Computed values

r2SCAN meta-GGA predicts that NbW6 [R-3m] has a D(E) averaged from about 0.2 eV below to about 0.2 eV above E$_{F}$ of 0.378 states/eV per atom.